Formula  Symmetry  Case  Functional  E_form [eV per atom]
TiHf2O5  P-1  -  r²SCAN+U  -3.48
NbOsO4  C2/m  -  r2SCAN  -1.90
RuCuO3  P1  -  r2SCAN  -0.98
Pt2TaB  Cmcm  spin-unpolarized  r2SCAN  -0.56